First-principles data

[r²SCAN] rhombohedral La3Rh8Pd (space group R-3m): La 5d electron count per atom (filled states) = 2.1, occupied La 5d band center relative to the Fermi level = -2.49 eV, La 4f electron count per atom (filled states) = 0.2, occupied La 4f band center relative to the Fermi level = -1.75 eV, Rh 4d electron count per atom (filled states) = 8.2, occupied Rh 4d band center relative to the Fermi level = -2.39 eV
[r²SCAN] trigonal GaSnSbO6 (space group P-31c), antimony-121 Mössbauer spectra: Sb Mössbauer isomer shift with respect to InSb = 8.29 mm/s, Sb quadrupole coupling constant = -1.51 mm/s, zz component of the Sb electric-field-gradient tensor in its principal axis system = 3.44 ×10²¹ V/m², quadrupole asymmetry parameter for antimony = 0.00
[r²SCAN] cubic Ta3Fe (space group Pm-3n): CIELAB lightness L* = 85, CIELAB a* = 1, yellowness (b*) = 2, CIELAB chroma C* = 3
[r²SCAN] Sc4SeS4 (space group C2/m): average volume of scandium atoms by Bader partitioning = 10.6 Å3, average volume of selenium atoms by Bader partitioning = 27.8 Å3, average volume of sulfur atoms by Bader partitioning = 28.2 Å3
[r2SCAN+U] orthorhombic Fe4O3F5 (space group Imm2): volume per atom = 11.2 Å^3/atom
[r2SCAN+rVV10 shifted to the HSE06 gap] monoclinic BiPaS4 (space group P2/m): n(0) = 2.74, high-frequency dielectric constant = 7.50, refractive index at 589 nm = 3.00, birefringence in the long-wavelength limit = 0.512, birefringence (λ = 589 nm) = 0.676, E_onset (direct absorption, α = 1/μm) = 2.79 eV
[r²SCAN] tetragonal CrFeNi2 (space group P4/mmm) (remark: metallic, and in good metals electrons carry most of the heat): ratio of bulk to shear moduli (K/G) = 1.86, longitudinal wave speed c_L = 6.07 km s⁻¹, speed of sound (transverse waves) = 3.39 km s⁻¹, average elastic wave velocity v_m = 3.78 km s⁻¹, Θ_D = 500 K, minimum phonon thermal conductivity = 1.4 W/m-K
[r²SCAN] orthorhombic Sr3AgIn (space group Cmcm): Sr 4d partial density of states at the Fermi level per eV per Sr atom = 0.66, Ag 4d partial density of states at the Fermi level per eV per Ag atom = 0.058, In 5s partial density of states at the Fermi level per eV per In atom = 0.016, In 5p partial density of states at the Fermi level per eV per In atom = 1.10
[r²SCAN] cubic MgFeRhIr (space group F-43m): CIELAB lightness L* = 82, CIELAB a* = 1, yellowness (b*) = 0.00, CIELAB chroma C* = 1
[r²SCAN] Ta4CuP (space group P4/mcc): volume per atom = 15.6 Å^3/atom
[r²SCAN] CaPdAl (space group Pbcm): real dielectric function ε_1(633 nm) = -6.3, Im(ε) at 633 nm = 14
[r²SCAN] Ca3Ir8B6 (space group Fmmm): theoretical VBM–CBM gap = 0.00 eV